First-principles data

Within r²SCAN, Sr3Sc2Au2O5Se2 (#139) is found to have a hole mass (harmonic mean over directions) of 0.791 m_e.
AuCrO2 (#63) was studied in r²SCAN, where its hole mass (harmonic mean over directions) equals 0.752 m_e, its shear modulus (Hill average) equals 58.58 GPa, its Young's modulus (Hill average) equals 158.6 GPa, its highest zone-centre vibration of the computed cell equals 678.7 cm⁻¹, its largest spin moment on one atom equals 2.562 μB and its Poisson's ratio (Hill average) equals 0.354.
Within GGA-PBEsol, Ca2SnSeS2 (#5) is found to have a hole mass (harmonic mean over directions) of 0.259 m_e, a shear modulus (Hill average) of 33.02 GPa, a Young's modulus (Hill average) of 83.28 GPa, a highest zone-centre vibration of the computed cell of 236.6 cm⁻¹, an energy of mixing from Ca2SnS3 and Ca2SnSe3 in the Immm structure of 7.500 meV/atom and a Poisson's ratio (Hill average) of 0.261.
Cs2ZnSnTe4 (#121) was studied in r2SCAN+SOC, where its hole mass (harmonic mean over directions) equals 0.488 m_e.
Sr2LaTaO6 (#148) was studied in GGA-PBEsol (remark: doubtful), where its hole mass (harmonic mean over directions) equals 3.119 m_e.
NaICl (#1) was studied in AM05, where its hole mass (harmonic mean over directions) equals 0.951 m_e.
K2CaSnGeS4 (#8) was studied in AM05 (remark: doubtful), where its hole mass (harmonic mean over directions) equals 0.495 m_e.
Within vdW-DF, Hf2ZrTiS8 (Pm) is found to have a hole mass (harmonic mean over directions) of 0.361 m_e.
In3YSb2Se6 (#8) was studied in DFT-LDA, where its hole mass (harmonic mean over directions) equals 0.246 m_e.
Cd3ZnTe4 (#160) was studied in GGA-PBEsol, where its hole mass (harmonic mean over directions) equals 0.148 m_e, its shear modulus (Hill average) equals 15.64 GPa, its Young's modulus (Hill average) equals 41.82 GPa, its elastic constant C11 equals 66.31 GPa and its elastic constant C12 equals 31.46 GPa.
Ba2AuP (#225) was studied in r2SCAN+D3(BJ), where its hole mass (harmonic mean over directions) equals 0.257 m_e.
Within rev-vdW-DF2, Ag3TiF7 (R3m) (remark: doubtful) is found to have a hole mass (harmonic mean over directions) of 3.332 m_e.